First-principles data

compound; symmetry; method; result
Sc₆In₂CN; P4/mmm; GGA-PBEsol; "density of states within about 0.2 eV of the Fermi energy 0.377 states/eV per atom; Hill-averaged shear modulus GH 88.81 GPa; E_Hill 209.9 GPa; C11 232.2 GPa; C12 48.50 GPa; C13 48.42 GPa"
Hf₃Co₄Al; R3̄m; LAK; "density of states within about 0.2 eV of the Fermi energy 0.222 states/eV per atom; spin polarisation in the vicinity of the Fermi level 99.14 %; maximum local spin moment 1.377 Bohr magnetons"